BiCl6Cs2Cu (P4/mmm) | MACE-MPA-0 (machine-learned potential) (remark: without LO-TO splitting) | highest-frequency Γ mode without LO–TO splitting: 206 cm-1
Ti2CN (P4/mmm) | GFN1-xTB (tight binding) (remark: without LO-TO splitting) | highest-frequency Γ mode without LO–TO splitting: 503 cm-1
hcp yttrium, under uniaxial strain of +0.75% in the [11-20] direction | LDA (remark: without LO-TO splitting) | highest-frequency Γ mode without LO–TO splitting: 154 cm-1
MoReS4, nanosheet | r²SCAN (remark: without LO-TO splitting) | highest-frequency Γ mode without LO–TO splitting: 423 cm-1